DFT results

With RPBE//rev-vdW-DF2, we obtain for the reaction Al(Me-amd)(C2H5)* → Al(Me-amd)* + C2H5* on Al-terminated Ni2Al3(10-11) (Me-amd: N,N'-dimethylacetamidinate) (remark: this method puts whole depositions too far uphill) a reaction energy (each species adsorbed separately) of 0.42 eV.
Calculations on N₂H₄(ads) → NH₂NH(ads) + H(ads) on Ru(0001) at an O precoverage of 5.9 nm⁻² (1.02 nm² cell) with rev-vdW-DF2 (remark: not checked against measurements) yield a reaction energy (each species adsorbed separately) of -0.23 eV.
With HSE06-D3(BJ)//r²SCAN+rVV10, we obtain for the reaction Ge2H5* → GeH2* + GeH3* (decomposition of an adsorbed fragment; the group's GeH3 moves to a surface Si atom that is three or more bonds from its site, and its Ge atom bonds to a surface Ge atom that is two bonds from its site) at the two atoms of one dimer (Si-Ge2H5 and Si-H) on otherwise clean Si₀.₅Ge₀.₅(001)-(2×1) strained to the Si lattice constant (−2.0%) (2.36 nm² cell) (remark: not checked against measurements; a bare dimer is flat rather than buckled in some state; one random arrangement of the alloy; the surface rearranged as it relaxed) a reaction energy (to the product, at the best site found) of -0.70 eV.
With r²SCAN+rVV10//rev-vdW-DF2, we obtain for dissociation of adsorbed SiFCH₃ into adsorbed CH₃ and SiF on the (110) surface of tetragonal MoSi₂, Mo/Si-terminated (remark: not checked against measurements) a reaction energy (each species adsorbed separately) of 0.34 eV.